DFT results

compound  symmetry  functional  result
rhombohedral Ni3Gd  R-3m  r²SCAN  reflectance (450 nm) 56 %; reflectance (550 nm) 60 %; reflectance (633 nm) 63 %; reflectance (650 nm) 63 %
Li3AgSe2  Ibam  r²SCAN  energy above hull 18 meV/atom; cohesive energy 3.20 eV/atom; density 4.02 g/cm³
cubic EuB3H12  Fm-3c  r²SCAN  computed band gap 0.42 eV
monoclinic Rb2SbB3O8  P21/c  r²SCAN  computed band gap 4.51 eV
monoclinic Ag2Sr2Ge  C2/m  r²SCAN  electrons per atom (filled shells, Ag 4d) 9.9; band centre from the Fermi level (filled shells, Ag 4d) -4.88 eV; electrons per atom (filled shells, Ge 4s) 1.7; band centre from the Fermi level (filled shells, Ge 4s) -8.05 eV; electrons per atom (filled shells, Ge 4p) 3.9; band centre from the Fermi level (filled shells, Ge 4p) -1.64 eV
BaAcFeO4  I4mm  r2SCAN+U  field gradient Vzz (Ac) -14.7 ×10²¹ V/m²; field gradient's asymmetry (Ac) 0.00
tetragonal TaIrZnO6  P42nm  r²SCAN  shear modulus 87.9 GPa; Young's modulus 232 GPa; Poisson ratio 0.32; density 8.87 g/cm³; hydrostatic bulk modulus 211 GPa; universal anisotropy index 1.3
C7H6AgF3N4O3S  P21  r2SCAN+rVV10  volume 10.9 Å³/atom
cubic Au2Ti6ON  Fm-3m  r²SCAN  wavelength (dip in reflectance) 420 nm; reflectance (dip in reflectance) 36 %
monoclinic C15H19NO3  P21  r2SCAN+rVV10  distance to the next valence band 0.00 eV
orthorhombic GaInMgSc  Pmmm  r²SCAN  states at the Fermi level 0.30 per eV per atom
trigonal Sc2BiBa3O9  P-3m1  r²SCAN  Curie temperature 149 K; mean field temperature 240 K; Curie Weiss temperature 240 K; magnon bandwidth 666 meV
rhombohedral CeLi2KI6  R3  r2SCAN+U  sizes of spin moments (with spin-orbit coupling, Ce) 1.02 μB; net spin moment (with spin-orbit coupling) 0.99 μB per formula unit
trigonal Ti3SIBr6  P3m1  r2SCAN+U+rVV10  electron density of states mass 2.1 m_e; effective density of conduction states at 300 K 7.7e+19 per cm³; distance to the next conduction band of its spin 0.23 eV; distance to the conduction bottom of the other spin 0.70 eV; hole mass 4.5 m_e; hole density of states mass 5.0 m_e
orthorhombic NbTl3O4  Imm2  r²SCAN  energy above hull 0.0 meV/atom; cohesive energy 4.72 eV/atom; density 7.46 g/cm³; formation energy with spin-orbit coupling -1.660 eV/atom
monoclinic Cu2Rh2Ni5  C2/m  r²SCAN  plasma frequency 4.65 eV; rms Fermi velocity 3.38 ×10⁵ m/s; resistivity times mean free path 10.7 ×10⁻¹⁶ Ω m²; lowest plasma frequency 4.24 eV; highest plasma frequency 4.93 eV; resistivity times mean free path along best axis 9.69 ×10⁻¹⁶ Ω m²